[r2SCAN+rVV10] Ni5GeS2 in I4/mmm, sheet, 1 layer: average DOS within approximately ±0.2 eV of the Fermi level = 0.617 states/eV per atom
[DFT-PBEsol] Ni9CoMn2 in P4/mmm, point defect Mo_Mn, 1/8 substitution: average DOS within approximately ±0.4 eV of the Fermi level = 1.140 states/eV per atom, spin polarization P close to the Fermi level = -27.32 %, total magnetization of the cell = 48.26 μB, maximum site-projected spin moment = 3.264 μB